DFT results

PBEsol predicts that Fe3GaAl2 (P4/mmm) has a lattice constant a of 2.851 Å, a lattice constant c of 8.525 Å, a density of 6.980 g/cm³, a mean distance to the nearest neighbour of 2.457 Å, a shortest distance from Ga to its first shell of neighbours of 2.458 Å and a longest distance from Ga to its first shell of neighbours of 2.458 Å.
PBEsol predicts that Na2K2SiO4 (#12) has a calculated smallest direct gap of 0.624 eV.
HSE06 gives AlCuTe2 (#160) (remark: without LO-TO splitting) a highest zone-center phonon of 387 cm⁻¹.
r2SCAN gives InCu2Au3 (#187) (on the lattice of Au3Ag2In) (remark: without LO-TO splitting) a highest zone-center phonon of 154 cm⁻¹.